amorphous Al$_2$O$_3$ surface with an OH density of 7.2 nm⁻², reaction [C2H3O2]* + WF6 → F* + [C2H3O2]WF5* at a full inhibitor layer of acetic acid (bound by AcOH + OH* → C2H3O2* + H2O; 5.4 per nm²), less one molecule per cell,, 1.11 nm² cell by ωB97M-V//r2SCAN+rVV10 (remark: not checked against measurements; one patch of a glass that a learned potential made; the reference layer relaxed to a lower form; the slab has a lower form) → energy of the transition state with respect to the separated reactants 0.12 eV, activation barrier from the adsorbed state 0.69 eV, adsorbed-product state energy with respect to the isolated reactants -0.06 eV